Calculated properties

Q: What does DFT-r2SCAN give for CuFe2InSe4 (copper iron indium selenide) [I-42m]?
A: The energy separation to the next valence band of the same spin is 0.68 eV.